DFT results

Compound & Symmetry & Case & Theory & Calculated band gap [eV] \\
\hline
SrRh$_{4}$P$_{3}$ & #123 & +3.6% shear deformation between [110] and [001] & SCAN & 0.00 \\